When an O atom (bonded to 1 In, 2 Ga and 1 Zn; 2.90 Å from the defect) at an O vacancy (charge +2; the missing O was bonded to 1 In, 1 Ga and 1 Zn; nearest metals Zn at 2.0 Å, Ga at 2.3 Å, In at 2.5 Å, Ga at 3.1 Å and Ga at 3.3 Å) in amorphous InGaZnO4 is calculated with r²SCAN (remark: such values missed their lab check; a learned potential made the glass), the ¹⁷O quadrupolar coupling constant C_Q is -3.58 MHz and the EFG asymmetry parameter η is 0.61.

We ran harmonic transition-state theory on RPBE//rev-vdW-DF2 on CHNH* → HCN* + H* on the Al-terminated θ-CuAl2(001) surface (remark: the surface itself rearranges) and found that its log10 of the reverse reaction rate per site in s⁻¹ at unit coverages and 300 °C is 4.4.